Computed values

Task: estimate the LAK on r2SCAN+rVV10 geometries result for 2H-WSe2 (P63/mmc) containing 2.0×10²¹ cm⁻³ substitutional Br_Se defects (6.25% of Se sites) (layered crystal in bulk form, neutral dopant superlattice, r2SCAN+rVV10 cell parameters of the undoped host, SOC excluded) (remark: not checked against measurements; the band is ill-defined at some k-points).
Answer: unfolded spectral weight at the Fermi level 66 %, Br character of the band at the Fermi surface 3.2 % and wavefunction weight of the undoped band on the replaced atom at kF 2.3 %

Q: What does TASK on r2SCAN+rVV10 geometries give for γ-InSe (R3m) with P on 6.25% of the Se sites (1.1×10²¹ cm⁻³) (bulk layered crystal, periodic array of neutral dopants, site beside 3 In (in its layer's lower half, along z), at the undoped r2SCAN+rVV10 lattice, site symmetry 3m, no spin-orbit coupling) (remark: not checked against measurements; another form is close in energy, and other methods may prefer it)?
A: The unfolded spectral weight at the Fermi level is 58 %, the P character of the band at the Fermi surface is 23 % and the wavefunction weight of the undoped band on the replaced atom at kF is 4.5 %.

Q: What does r2SCAN give for Se-doped AlSb (F-43m, 6.25% of Sb sites substituted, 1.1×10²¹ cm⁻³) (neutral dopants in a periodic supercell, lattice constants fixed at the undoped r2SCAN+rVV10 values, without SOC) (remark: not checked against measurements)?
A: The unfolded spectral weight at the Fermi level is 65 %, the Se character of the band at the Fermi surface is 7.3 % and the wavefunction weight of the undoped band on the replaced atom at kF is 3.4 %.

Q: What does LAK on r2SCAN geometries give for Be-substituted 3C-SiC (F-43m, 1.56% of the Si sublattice, dopant concentration 7.6×10²⁰ cm⁻³) (neutral dopant in a 3m configuration, repeated periodically, cell clamped at the dopant-free r2SCAN lattice, SO coupling ignored) (remark: not checked against measurements; another form is close in energy, and other methods may prefer it)?
A: The unfolded spectral weight at the Fermi level is 72 %, the Be character of the band at the Fermi surface is 4.4 % and the wavefunction weight of the undoped band on the replaced atom at kF is 0.4 %.